Computed values

rhombohedral LN (R3c), bismuth substituting for niobium / DD-RSH-CAM / d_NN(Bi–O) at q = +4 1.97 Å / distance of the Bi atom from the lattice site, charge +4 0.19 Å / d_NN(Bi–O) at q = 0 2.01 Å / distance of the Bi atom from the lattice site, charge 0 0.09 Å / d_NN(Bi–O) at q = -2 2.19 Å / distance of the Bi atom from the lattice site, charge -2 0.01 Å
rhombohedral LAO (R3̄c), bismuth substituting for lanthanum / r2SCAN / d_NN(Bi–O) at q = 0 2.41 Å / distance of the Bi atom from the lattice site, charge 0 0.08 Å / d_NN(Bi–O) at q = -1 2.47 Å / distance of the Bi atom from the lattice site, charge -1 0.01 Å